Computed values

According to r2SCANh, Ba16NbP7O24N8 (space group Cm) has an energy of formation of -2.62 eV per atom. According to HSE06 hybrid DFT, Ag2PbO2 (space group C2/c) has a theoretical least direct gap of 2.65 eV. According to r2SCAN meta-GGA, Sc2TiPt3 (space group Immm) has a net moment of 0.00 μB per atom. At the r2SCAN meta-GGA level, Mg23Al30 (space group R-3) shows a shear modulus of 21 GPa and a Young's modulus of 56 GPa. According to r2SCAN+rVV10, the Ag2ZnGeTe4(213) surface (space group I-4) (remark: may be polar) has a surface energy of 0.49 J/m². According to derived from HSE06, and from the study of doping limits (r2SCAN, against HSE06's band edges), KGe2N3 (space group Cmc21) has a span between the two doping limits of 2.38 eV. At the r2SCAN meta-GGA level, the D023 MnPd3(112) surface shows a work function of 4.60 eV. According to DD-RSH-CAM with spin-orbit coupling, Ba3Ta2O8 (space group R-3m) has a theoretical excess of the least direct gap over the band gap by DD-RSH-CAM of 0.03 eV.